Computed values

Calculations on an IrYSi(010) slab [#62] (film 8.4 angstroms in thickness) with DFT-HSE06 yield a theoretical band gap of 0.00 eV. As measured, bulk IrYSi (Pnma) has a band gap of 0 eV (a metal, no gap).
Calculations on HgCd2O3 [#166] with DFT-r2SCAN yield a theoretical band gap of 0.43 eV.
With SOGGA, we obtain for the (11-20) surface of Ga4NP2Sb [P3m1] (9.5 Å film) a theoretical band gap of 0.69 eV.
Calculations on HfO2 [#31] with MS1 yield a theoretical band gap of 4.24 eV. In experiments on HfO2 (phase not stated), the band gap is 6.0 eV (gate dielectric).